Calculated properties

With r²SCAN, we obtain for In<sub>2</sub>AlGaSb<sub>4</sub> (Cm) a lowest zone-center optical phonon frequency (negative if imaginary) of 37.15 cm⁻¹.
Calculations on ScCu4In (F-43m) (+2.4% uniaxial strain along [001], other dimensions held) with HSE06 (remark: without LO-TO splitting) yield a top zone-centre optical mode of 279 cm⁻¹.
Calculations on rock-salt BaSe (Fm-3m) with GGA-PBEsol yield a G<sub>H</sub> of 22.78 GPa, an aggregate Young's modulus Y (VRH) of 57.51 GPa, a C<sub>11</sub> of 93.66 GPa, a C<sub>12</sub> of 13.70 GPa, a C<sub>44</sub> of 15.34 GPa and a VRH Poisson's ratio of 0.262.
With HSE06, we obtain for NbMo3C2N2 (P-3m1) a calculated E<sub>gap</sub> of 0.0 eV.
With r²SCAN, we obtain for NiIr2 (P-3m1) (on the lattice of RuIr2) a c-axis Drude plasma frequency of 6.757 eV, a ⟨ρλ⟩ (orientational average) of 5.768 10⁻¹⁶ Ω m², a resistivity–mean free path product in the basal plane of 5.630 10⁻¹⁶ Ω m² and a ρ<sub>0λ</sub> along c of 6.065 10⁻¹⁶ Ω m².
Calculations on Zn<sub>3</sub>HgS<sub>3</sub>Se (R3m) with PET-OMAD-S (machine-learned potential) yield a lowest zone-center optical phonon frequency (negative if imaginary) of 28.68 cm⁻¹.
Calculations on Al2STe2 (Imm2) with r2SCAN0 yield a calculated E<sub>gap</sub> of 4.1 eV.
Calculations on ordered Al<sub>0.6</sub>In<sub>0.4</sub>As (Imm2) with r2SCAN+rVV10 yield a volume of 25 Å³/atom.